(100) LaAg2Si2 surface in I4/mmm, 8.5 Å film by HSEsol (remark: doubtful: it includes the strain energy of another functional's geometry) => surface formation energy 1.52 J/m²
Al2SiS in I-42d, (110) surface, 15.7 Å film by PET-OMat-S (machine-learned potential) => surface formation energy 0.70 J/m²
Mn3Au4 in I4/mmm, (110) surface, 9.3 Å film by r2SCAN meta-GGA (remark: not the ground state) => surface formation energy 1.00 J/m²
Ta3W2Ru in P4/mmm, (101) surface, 12.1 Å film by PET-OMat-S (machine-learned potential) => surface formation energy 3.17 J/m²
CaLaInGa in F-43m, (110) surface, 5.3 Å film by HSE06 hybrid DFT (remark: doubtful: it includes the strain energy of another functional's geometry) => surface formation energy 0.75 J/m²
(101) Tl2PtCl4Br2 surface in I4/mmm, 11.4 Å film by HSE06 hybrid DFT => surface formation energy 0.04 J/m²
(010) Cs2AgCuO4 surface in Amm2, 5.2 Å film by DFT (PBEsol) => surface formation energy 0.13 J/m²
PtPd5GeSi2 in Amm2, (010) surface, 22.3 Å film by DFT (PBEsol) => surface formation energy 1.70 J/m²
(100) V5GaAl2 surface in I4/mmm, 5.5 Å film by r²SCAN+SOC (remark: doubtful: it includes the strain energy of another functional's geometry) => surface formation energy 2.16 J/m²
PtBiSb in P213, (001) surface, 6.6 Å film by r2SCAN meta-GGA => surface formation energy 0.67 J/m²
(11-20) RbNbCl6 surface in R-3m, 14.4 Å film by PET-OMAD-S (machine-learned potential) => surface formation energy 0.02 J/m²
(101) La2SbO2 surface in I4/mmm, 11.5 Å film by SevenNet-l3i5 (machine-learned potential) => surface formation energy 0.65 J/m²
(001) Fe5Co6Si surface in Immm, 17.7 Å film by HSE12s (remark: doubtful: it includes the strain energy of another functional's geometry) => surface formation energy 2.74 J/m²
(010) ordered AgTe0.5S1.5 surface in Cc, 17.0 Å film by PBEsol+D3 (remark: doubtful: it includes the strain energy of another functional's geometry) => surface formation energy 0.54 J/m²
(11-20) PtPdNi2 surface in R-3m, 4.0 Å film by r2SCAN meta-GGA => surface formation energy 2.10 J/m²
(11-20) SrAuAg surface in P-6m2, 4.7 Å film by DFT (PBEsol) => surface formation energy 0.87 J/m²